Calculated properties

[rev-vdW-DF2] CH3NHC* → CH3NC* + H* step on the Si-terminated RhSi(011) slab (MnP prototype, axes b < a < c): N-H distance in the transition state (breaking bond) = 1.56 Å, magnitude of the transition state's imaginary frequency (rigid slab) = 773 cm-1, net Bader charge on the adsorbate in the transition state = -0.62 e, zero-point correction to the forward barrier = -0.22 eV
[rev-vdW-DF2] the reaction NH2* + O* → NH* + OH* on Rh(211): N-H distance in the transition state (breaking bond) = 1.39 Å, H-O distance in the transition state (forming bond) = 1.13 Å, magnitude of the transition state's imaginary frequency (rigid slab) = 787 cm-1, net Bader charge on the adsorbate in the transition state = -0.93 e, zero-point correction to the forward barrier = -0.15 eV